[transition-state theory on r2SCAN+rVV10] H/Si(100)-(2×1) at one H per dimer atom, reaction Si-H* + Mo(PhEt)2 → Si-Mo(PhEt)(PhEt·H)* (Mo(PhEt)2 = bis(ethylbenzene)molybdenum), 1.18 nm² supercell, gas pressure 10 Pa (remark: this method missed its lab check on sticking probabilities; a lower path may exist; crowded by its periodic images; the saddle may be that of another motion): log10 of the rate constant of the reverse reaction in s⁻¹ at 250 °C = 8.1